We ran PET-OMAD-S (machine-learned potential) on hexagonal SiGe (space group P6_3/mmc, No. 194) and found that its Voigt–Reuss–Hill shear modulus is 27.41 GPa, its E_VRH is 73.93 GPa and its ΔE relative to R-3m is 259.3 meV per atom.
We ran LDA on hexagonal HfS2 (space group P6_3mc, No. 186) and found that its calculated lowest direct band-gap energy E_dir is 1.706 eV.
We ran optB88-vdW on monoclinic HfTa4C5 (space group C2/m, No. 12) (remark: doubtful: it includes the strain energy of another functional's geometry) and found that its formation energy per atom is -0.83 eV/atom.
We ran PBEsol on monoclinic Ge3Si3N8 (space group C2, No. 5) ((001) in-plane biaxial strain of +1.6%) and found that its a-axis lattice constant is 9.519 Å, its unit-cell parameter b is 6.747 Å, its lattice parameter c is 6.602 Å, its theoretical density is 4.605 g/cc, its mean NN distance is 1.774 Å and its minimum distance from N to its nearest neighbors is 1.735 Å.
When trigonal CdZnSe2 (space group P3m1, No. 156) is calculated with SevenNet-l3i5+D3(BJ) (machine-learned potential), the elastic-constant Debye temperature T_D is 182.8 K.
We ran LDA on WMoS4 (space group P-6m2) (+2% biaxial strain in the (0001) plane) and found that its lowest ω_opt(Γ) (< 0 if imaginary) is 30.82 cm⁻¹.
When tetragonal SiGe2C (space group P-4m2, No. 115) (uniaxially strained by +0.5% along [100]) is calculated with PBE, the average volume per atom is 17.0 Å³ per atom.
When trigonal ScAl3O6 (space group P-3m1, No. 164) (at 12 gigapascals) is calculated with TPSS, the hole effective mass (harmonic mean over directions) is 0.816 mₑ.
When monoclinic TlAg3Se2 (space group C2/m, No. 12) ((001) in-plane biaxial strain of -0.8%) is calculated with PBE, the E(ε) − E(0) is 0.460 meV per atom and the ⟨σ_∥⟩ (tension positive) is -0.372 GPa.
We ran LDA on tetragonal K2HgSnCl6 (space group P4/mmm, No. 123) (remark: doubtful: it includes the strain energy of another functional's geometry) and found that its formation energy per atom is -1.35 eV/atom.
When Ta2NbN3 (space group P-62m) is calculated with PBEsol, the DOS within ~0.2 eV of E_F is 0.126 states/eV per atom.
When tetragonal Bi2BAlO6 (space group P4/mmm, No. 123) is calculated with CHGNet 0.3.0 (machine-learned potential), the average volume per atom is 10.2 Å³ per atom.